Simulation summary

evGW0@r²SCAN predicts that Ga7 N1 P6 (space group I-4m2, no. 119) has a calculated smallest direct gap of 1.744 eV.
As measured, unstrained ZnS (2H, P63mc) has a band gap of 3.91 eV (2 K, gap at Gamma). PBEsol+D3(BJ) gives wurtzite ZnS (space group P63mc) (+4.5% shear strain between [0001] and [11-20]) a calculated smallest direct gap of 2.002 eV.
CAM-B3LYP gives Ag1 Bi1 F4 (space group I4_1/amd, no. 141) (+2.4% biaxial strain in the (001) plane) a calculated smallest direct gap of 8.260 eV, an energy relative to the unstrained cell of 6.330 meV/atom and a mean in-plane stress, positive in tension of 2.697 GPa.
WC gives Nb1 Se4 Y1 (space group I4_1/a, no. 88) a calculated smallest direct gap of 0.357 eV.
Experiment gives unstrained GaN (zincblende, F-43m) a band gap of 3.28 eV. RS-DDH predicts that zinc blende GaN (space group F-43m, no. 216) (+3% biaxial strain in the (110) plane, other dimensions held) has a calculated smallest direct gap of 2.415 eV.
LDA predicts that ordered ZrS0.5Se1.5 (space group C2/m, no. 12) has a calculated smallest direct gap of 0.358 eV.
HISS+SOC predicts that Ac1 Ba1 Ga1 O4 (space group I4mm, no. 107) has a calculated smallest direct gap of 5.147 eV.
PBEsol+D3(BJ) predicts that As3 Ba3 In2 P1 (space group C2, no. 5) (at 2 GPa) has a calculated smallest direct gap of 0.802 eV.
HSE06 gives Al4PAs3 (space group R3m) (+2% biaxial strain in the (0001) plane, other dimensions held) a calculated smallest direct gap of 2.567 eV.
r²SCAN predicts that CaSe3 (space group Pc) has a calculated smallest direct gap of 0.643 eV.
HSE06 gives 2H-AgAlO2 (+3% uniaxial strain along [0001], other dimensions held) a calculated smallest direct gap of 3.494 eV.
WC gives MgCN2 (space group R-3m) (+2% biaxial strain in the (0001) plane) a calculated smallest direct gap of 4.354 eV.